1. NaIn2GaCl4 (space group P2/m): OFR2 volume 27 Å³/atom
2. zinc-blende ZnSe (space group F-43m), +1% uniaxial strain along [110], other dimensions held: MGGAC theoretical lowest direct bandgap 2.641 eV [experiment: ZnSe (F-43m): band gap = 2.7 eV (p-type)]
3. zirconium oxide (ZrO$_2$) (space group P4$_2$/nmc, #137), under biaxial strain of +1% in the (100) plane: DD-r2SCANH theoretical lowest direct bandgap 6.278 eV [experiment: ZrO2 (tetragonal, P42/nmc): smallest direct gap = 5.87 eV (film, nanostructure, 5 nm layers in Al2O3 nanolaminate, Al2O3 absorption subtracted, optical transmission and reflection)]
4. sodium bismuth tin oxide (NaBiSn$_2$O$_6$) (space group R3, #146): SevenNet-0 (machine-learned potential) incompressibility 117 GPa